Calculated properties

r2SCAN+rVV10 run on initially bare Nb(110), after adsorbing 9.8 S per nm², 0.92 nm² cell (remark: a rebuilt layer, which a real surface needn't reach; from a provisional projection) finished: mean ICOHP of the intact Nb–Nb back bonds before modification, for surface Nb bonded to 3 S of the added atoms = -2.13 eV, mean ICOHP of the intact Nb–Nb back bonds after modification, for surface Nb bonded to 3 added S = -1.73 eV